Computed values

Compound	Space group	System	Method	Remark	Result
ZrFe$_6$P$_4$	P$\bar{6}$m2	neutral vacancy on the Fe sublattice ($\mathrm{V_{Fe}}$) (12-fold site), 33 atoms/cell	PBEsol	-	density of states within about 0.4 eV of the Fermi energy 0.793 states/eV per atom
SiSTe	P21/c	sheet, 2 layers	LDA	-	electron affinity χ 3.8 eV
HfTi$_2$NbN$_4$	Cmmm	B atom occupying a N lattice site ($\mathrm{B_{N}}$) (next to 2 Hf, 2 Nb and 2 Ti), substituted fraction x = 1/16	r²SCAN	-	density of states within about 0.4 eV of the Fermi energy 0.391 states/eV per atom
La$_2$YCu$_3$O$_6$	C2/m	(110) slab, slab thickness = 10.8 Å	PBEsol	-	ionisation energy 3.9 eV
Ga$_5$Al$_3$Sb$_8$	Cm	Si atom occupying an Al lattice site ($\mathrm{Si_{Al}}$) (site 2 of 3), substituted fraction x = 1/6	OFR2	doubtful: it includes the strain energy of another functional's geometry	substitution energy 1.4 eV
Pb$_2$CdS$_2$Se	P1	-	HSE06	-	cell volume per atom 27 Å^3/atom
SiO$_2$ (silicon dioxide)	C2/c	Br atom occupying an O lattice site ($\mathrm{Br_{O}}$) (site 1 of 3), x_Br = 8.33%	PBEsol	-	total magnetic moment per cell 1 Bohr magnetons; maximum local spin moment 0.140 Bohr magnetons
ScPt$_3$Al$_2$	P6$_3$/mmc	(10$\bar{1}$0) slab, slab thickness = 11.1 Å	HSE12s	-	computed band gap 0.0 eV
Nb$_6$Mo$_5$Co	Immm	(001) slab, slab thickness = 20.2 Å	HSE06	doubtful: it includes the strain energy of another functional's geometry	surface energy γ 3.1 J m-2
AgCdPS4	C2	-	PBEsol	-	computed band gap 1.9 eV
Cs$_4$HgP$_2$	R$\bar{3}$m	(11$\bar{2}$0) slab, slab thickness = 12.2 Å	r²SCAN	-	surface energy γ 0.2 J m-2
MgIn$_2$P$_2$	P6$_3$/mmc	(10$\bar{1}$0) slab, slab thickness = 10.2 Å	HSE06	-	electron work function 5.0 eV
Mg$_5$ZnO$_6$	Pmmm	-	r²SCAN	-	unit cell dimension a 2.978 Å; b 4.207 Å; c-axis lattice parameter 8.931 Å
Ta$_5$Mo	C2/m	(100) slab, slab thickness = 9.8 Å	HSE12	doubtful: it includes the strain energy of another functional's geometry	surface energy γ 2.7 J m-2
Ti$_3$CuAl$_2$	P2/m	(001) slab, slab thickness = 6.8 Å	r²SCAN	-	surface energy γ 1.9 J m-2
Hf2Mn3Ga	R-3m	-	HSE06	-	density of states within about 0.4 eV of the Fermi energy 0.537 states/eV per atom